Simulation summary

PBE run on B2 CoFe (110) in Pm-3m, t_film = 5.9 Å (remark: doubtful: it includes the strain energy of another functional's geometry) finished: surface energy = 2.63 J/m²
HSE06@PBE run on alpha-gallium oxide (0001) in R-3c, t_film = 4.5 Å finished: ionization potential = 7.47 eV